First-principles data

| Crystal | Symmetry | System | Functional | Remark | Result | experiment |
|---|---|---|---|---|---|---|
| YSc₂Mg₂(151) slab | Cmcm | - | DFT-PBEsol | - | surface energy 1.10 J/m² | - |
| La₄PdIn₁₂ | Im-3m | - | DFT-r2SCAN | - | bulk modulus 62 GPa | - |
| PbCu₂Te₃ | Imm2 | - | r2SCAN+rVV10 | - | density 6.80 g/cm³; energy above competing phases 102 meV/atom; cohesive energy 3.25 eV/atom; states at Fermi level 0.48 per eV per atom | - |
| Ba3Ir2O9 | R-3m | (0001) surface, sites: 1 | RPA, on RPBE's structures | - | adsorption energy of CH3 in the RPA 0.02 eV | - |
| CsCrV₂O₇ | P2/c | - | r2SCAN+rVV10 | the magnetic order is undecided | largest atomic moment 2.31 μB; magnetisation 0.24 T; lead of parallel spins over the best other order 0.0 meV per magnetic atom | - |
| MgZn₂Te₃ | Cc | - | r2SCAN+rVV10 | - | mean electron effective mass 0.16 electron masses | - |
| Ac₄Ir₆O₁₉ | I23 | - | DFT-r2SCAN | - | bulk modulus 145 GPa | - |
| La₂MgCu₂(110) slab | P4/mbm | - | DFT-r2SCAN | - | surface energy 0.99 J/m² | - |
| TiMnIr₂ | Fm-3m | neutral manganese vacancy | DFT-r2SCAN | - | change of the net moment by a vacancy -5.5 μB | - |
| HfTaAl6 | P4/mmm | - | DFT-r2SCAN | - | shear modulus 107 GPa; Young's modulus 251 GPa | - |
| CeRhCd | Cmcm | - | DFT-r2SCAN | - | shear modulus 29 GPa; Young's modulus 78 GPa | - |
| half-Heusler HoAuPb(110) slab | - | - | DFT-r2SCAN | - | work function 3.91 eV | - |
| SrAl₄(100) slab | I4/mmm | - | r2SCAN+rVV10 | - | surface energy 0.97 J/m² | - |
| Ag₈Cd₁₅Ga₈SnS₃₂ | P1 | - | r2SCANh | - | calculated band gap with spin-orbit coupling 1.65 eV; density 4.68 g/cm³; energy above competing phases 15 meV/atom | - |
| MoSeS | P-3m1 | - | optB86b-vdW | - | net magnetic moment 0.00 μB per atom | - |
| Rh2Si | Pnma | - | DFT-r2SCAN | - | volume 13.1 Å³ per atom | - |
| Rb₂CuTaS₄ | Fddd | - | DFT-r2SCAN | - | formation energy -1.29 eV per atom | - |
| Ni6O7 | P-1 | - | r2SCAN+U | - | largest atomic moment 1.66 μB; magnetisation 0.00 T; lead of parallel spins over the best other order -53 meV per magnetic atom | - |
| Y₂CuSi | Amm2 | - | DFT (LDA) | - | volume 20.8 Å³ per atom | - |
| FeTiTe | F-43m | - | r2SCAN+rVV10 | - | density 7.77 g/cm³; cohesive energy 4.55 eV/atom | - |
| SrAl2 | Imma | - | DFT-r2SCAN | - | shear modulus 37 GPa; Young's modulus 87 GPa | - |
| Ir₂Si₃(10-10) slab | P6₃/mmc | - | DFT-r2SCAN | - | surface energy 1.43 J/m² | - |
| Mg₂Sn₂As₃P | C2 | silver interstitial | DFT-r2SCAN | - | volume that one added Ag atom takes up 23.1 Å³; change of the cell's net moment with one Ag atom added 0.00 μB | - |
| Rh3Sb2 | P-6m2 | - | DFT-r2SCAN | - | formation energy -0.40 eV per atom | - |
| RbCu₂VS₄ | Ama2 | - | r2SCAN+rVV10 | - | density 3.67 g/cm³; energy above competing phases -20 meV/atom; cohesive energy 4.26 eV/atom | - |
| LaSi3N5 | P212121 | - | r2SCAN+rVV10 | - | density 4.59 g/cm³; energy above competing phases -14 meV/atom; cohesive energy 6.28 eV/atom | - |
| LuPt₂Ge | Pnma | - | DFT-r2SCAN | - | density 15.01 g/cm³; energy above competing phases 10 meV/atom; cohesive energy 5.96 eV/atom; states at Fermi level 0.32 per eV per atom | - |
| LaSF | P4/nmm | - | r2SCAN+rVV10 | - | density 5.57 g/cm³; energy above competing phases -49 meV/atom; cohesive energy 6.23 eV/atom | density = 5.54 g/cm³ (tetragonal PbFCl type, 298 K, directly measured, not X-ray) |
| CoNi₂AlSi₅(100) slab | C2/c | non-spin-polarized | DFT-r2SCAN | - | work function 5.14 eV | - |
| Bi₆TeO₁₂(14-50) slab | R-3 | - | DFT-r2SCAN | - | surface energy 0.31 J/m² | - |
| In₃₂BP₃₁ | P-43m | - | r2SCAN+rVV10 | - | shear modulus 27 GPa; Young's modulus 71 GPa | - |
| ScTaO₄ | Cmmm | - | G0W0@r2SCAN (with r2SCAN's spin-orbit coupling added) | - | calculated least direct gap by G0W0 with spin-orbit coupling 4.58 eV; calculated excess of the least direct gap over the band gap by G0W0 with spin-orbit coupling 0.00 eV | - |